- perovskite BaTiO3 with 1 Mg for Ti and 2 Ta for Ti in 8 formula units, lowest arrangement found, stress-free, space group Cm, pseudocubic axes a ≤ b ≤ c: PBEsol on r2SCAN+rVV10 geometries (remark: not checked against measurements) ⟨Z*aa⟩ of Ta 7.77 e, bb component of the Born effective charge tensor averaged over Ta sites 6.80 e, mean Born effective charge Z*cc of Ta 6.80 e, ⟨Z*aa⟩ of Ti 5.90 e, bb component of the Born effective charge tensor averaged over Ti sites 6.08 e, mean Born effective charge Z*cc of Ti 6.08 e
- perovskite SrHfO3 with 1 Mg for Hf and 2 Ta for Hf in 8 formula units, lowest arrangement found, stress-free, space group P-1, pseudocubic axes a ≤ b ≤ c: PBEsol on r2SCAN+rVV10 geometries (remark: not checked against measurements) ⟨Z*aa⟩ of Ta 6.94 e, bb component of the Born effective charge tensor averaged over Ta sites 6.41 e, mean Born effective charge Z*cc of Ta 6.42 e, ⟨Z*aa⟩ of Hf 5.72 e, bb component of the Born effective charge tensor averaged over Hf sites 5.82 e, mean Born effective charge Z*cc of Hf 5.81 e
- anatase cell of 12 TiO2 units with 4 Mg and 8 Ta occupying Ti positions, lowest-energy arrangement identified, zero stress, space group P-1, ideal anatase cell setting with a ≤ b: PBEsol on r2SCAN+rVV10 geometries (remark: not checked against measurements) ⟨Z*aa⟩ of Ta 6.26 e, bb component of the Born effective charge tensor averaged over Ta sites 6.88 e, mean Born effective charge Z*cc of Ta 5.65 e, ⟨Z*aa⟩ of Mg 2.46 e, bb component of the Born effective charge tensor averaged over Mg sites 2.15 e, mean Born effective charge Z*cc of Mg 2.43 e